1. Ta₄Ru in I4/m, No. 87, (100) surface plane, 10.8 Å thin film: DFT-PBEsol surface energy σ 3.0 J/m2
2. FeCo₂Pt₃Ni₂ in P4mm, No. 99, (110) surface plane, 3.8 Å thin film: DFT (r2SCAN) surface energy σ 2.2 J/m2
3. CoPtNi₂ in I4/mmm, No. 139, (100) surface plane, 7.2 Å thin film: PET-OMat-S (machine-learned potential) surface energy σ 2.2 J/m2
4. Sr₂PtH₆ in Cmce, No. 64, (110) surface plane, 7.7 Å thin film: PET-MAD-S 1.6 (machine-learned potential) surface energy σ 0.7 J/m2
5. Ga3Al2P4Sb in Cm, (010) surface, 5.9 Å film: DFT-PBEsol surface energy σ 0.9 J/m2
6. Co₄Ni in C2/m, No. 12, (100) surface plane, 3.5 Å thin film: vdW-DF2 (remark: doubtful: it includes the strain energy of another functional's geometry) surface energy σ 2.0 J/m2
7. FePt₄ in R-3m, No. 166, (10-11) surface plane, 7.1 Å thin film: DFT (r2SCAN) surface energy σ 2.0 J/m2
8. MgSnCoF₆ in P312, No. 149, (11-20) surface plane, 8.0 Å thin film: r2SCAN+rVV10 (remark: doubtful: it includes the strain energy of another functional's geometry) surface energy σ 0.5 J/m2
9. Pt2Au2Cu3 in P-1, (010) surface, 10.7 Å film: MACE-MPA-0 (machine-learned potential) surface energy σ 1.1 J/m2
10. CdSn3Se4 in R-3m, (10-10) surface, 6.0 Å film: DFT (r2SCAN) surface energy σ 0.3 J/m2
11. tolovkite (IrSbS) in P2₁3, No. 198, (001) surface plane, 6.0 Å thin film: DFT (r2SCAN) surface energy σ 1.2 J/m2
12. ZnSiO₃ in Pnc2, No. 30, (010) surface plane, 3.6 Å thin film: SevenNet-l3i5+D3(BJ) (machine-learned potential) surface energy σ 1.2 J/m2
13. ZrTa₅Ru₆ in P2/m, No. 10, (001) surface plane, 20.4 Å thin film: DFT (r2SCAN) surface energy σ 2.3 J/m2
14. Fe₃Pt₂Ni in C2/m, No. 12, (010) surface plane, 7.9 Å thin film: HSE12s (remark: doubtful: it includes the strain energy of another functional's geometry) surface energy σ 1.9 J/m2
15. MnIr₄ in I4/m, No. 87, (110) surface plane, 8.5 Å thin film: hybrid DFT (HSE06) (remark: not the ground state; doubtful: it includes the strain energy of another functional's geometry) surface energy σ 3.3 J/m2
16. TaPt₈ in I4/mmm, No. 139, (110) surface plane, 5.9 Å thin film: PET-MAD-S 1.6 (machine-learned potential) surface energy σ 1.9 J/m2